Calculated properties

* SiO$_2$ film on Si$_3$N$_4$, N atom (bonded to 3 Si at 1.70 to 1.71 Å; 3.3 Å from the defect's centre; 5.6 Å into the amorphous Si3N4 from the other interface) at a Si dangling bond (backed by three N) (charge -1; 6.9 Å into the amorphous Si3N4 from the interface) in a stack: r2SCAN ΔSCF on HSE06 geometries (remark: atoms' shifts narrowly missed their lab check; one small model of the interface) ΔBE(N 1s) vs. the interior mean of defect-free amorphous Si$_3$N$_4$ -0.76 eV
* Si [Fd-3m], interstitial Na at the 90° Shockley partial, Burgers vector 1/6⟨112⟩, line along ⟨110⟩, glide plane (111), core structure: glide set, with the single-period reconstruction, one defect per 15.4 Å of line: r²SCAN shortest interatomic distance from Na in the bulk crystal (charge state +1) 2.51 Å, Löwdin charge of Na in the bulk, charge state +1 0.76 e